crystal, case, functional, minimum optical phonon frequency ω_min at the Γ point (imaginary modes negative) [cm⁻¹]
Al2BN3, "ultrathin sheet, biaxial strain ε∥ = -2%", DFT-PBEsol, 98.58